According to LAK with a full core hole on r²SCAN geometries, an O atom (of a hydroxyl; neighbours In at 2.07 Å (which has 5 O), In at 2.16 Å (6 O); H at 0.999 Å; 1.0 Å from the defect) at interstitial H (charge +1; as a hydroxyl; nearest metals In at 2.7 Å, In at 2.8 Å, In at 2.9 Å, In at 3.0 Å and In at 3.1 Å) in amorphous oxide with a metal composition of In:Ga:Zn = 4:1:1 (remark: such values missed their lab check; a learned potential made the glass; includes a lasting rearrangement of the glass) has an O K-edge absorption onset shift relative to the same atom without the defect of 2.43 eV and an O K-edge XANES centroid shift (same atom, with defect minus without) of 1.30 eV.

At the B2GP-PLYP-D3(BJ)//ωB97X-D3(BJ) level, the dissociation of AlH2(NCO) into AlH(NCO) and H in the gas phase (remark: not checked against measurements) shows a bond dissociation energy (BDE) at 0 K of 3.52 eV.

At the transition-state theory with Eckart tunneling on ωB97M-V//ωB97X-D3(BJ) level, the gas-phase reaction MoH2Cp2 + SiH3NHSiH3 → MoH(N(SiH3)2)Cp2 + H2 (second reactant: a molecular model of an imide bridge; surface modeled: silicon nitride) (remark: not checked against measurements) shows a log10 of the reaction efficiency k/k_coll at 100 °C in the high-pressure limit of -37.6, a log10 of the reaction efficiency k/k_coll at 200 °C in the high-pressure limit of -30.8, a log10 of the reaction efficiency k/k_coll at 300 °C in the high-pressure limit of -26.4 and a log10 of the reaction efficiency k/k_coll at 400 °C in the high-pressure limit of -23.2.

According to LAK ΔSCF on r²SCAN geometries, an O atom (neighbours Zn at 1.92 Å (which has 4 O), In at 2.07 Å (6 O), In at 2.11 Å (6 O)) in amorphous In-Ga-Zn oxide (In:Ga:Zn = 10:1:1) (defect-free, quenched sample 3) (remark: not checked against measurements; a learned potential made the glass) has an O 1s core-level shift (CLS) from the mean O binding energy in the pristine film of -0.56 eV.

According to DFT-r2SCAN, a Ga atom (bonded to 4 O; 2.98 Å from the defect) at an O vacancy (charge +2; the missing O was bonded to 1 In, 1 Ga and 1 Zn; nearest metals Zn at 2.1 Å, In at 2.5 Å, Ga at 3.0 Å, Ga at 3.1 Å and Ga at 3.5 Å) in a-InGaZnO4 (cooling rate 270 K/ps) (remark: such values missed their lab check; a learned potential made the glass) has a ⁷¹Ga C_Q of 15.2 MHz and an asymmetry parameter η of the electric field gradient tensor of 0.86.

According to r²SCAN+rVV10, one He atom in hydrogen-free silicon oxycarbide glass with 9 atomic percent carbon (simulated as Si42C10O64) (at one cell's lowest site, centred 2.97 Å from the nearest atom of the undisturbed glass, closest contacts He to O 2.98 Å and He to O 2.98 Å, at rest) (remark: the glass is a bond-switching model) has a harmonic wavenumber ν̃ of the highest-frequency guest mode in a rigid glass matrix of 110 cm-1 and a 2nd highest guest harmonic frequency in the frozen-host approximation of 70 cm-1.

At the B2GP-PLYP-D3(BJ)//ωB97X-D3(BJ) level, the gas-phase DEA reaction MoHCl4 + e⁻ → MoHCl3⁻ + Cl (remark: not checked against measurements) shows a minimum energy thermochemically required for the reaction at 0 K of 0.02 eV.

At the r²SCAN+rVV10 level, wurtzite AlN with 8.33% Mg and 8.33% Ti on the cation sublattice ((0001) film, εxx = εyy = -1%, single SQS cell (Al40Mg4Ti4N48)) shows a density ρ of 3.349 g cm⁻³, an effective polar phonon frequency normal to the c axis of 665 cm-1 and an effective polar phonon frequency parallel to c of 583 cm-1.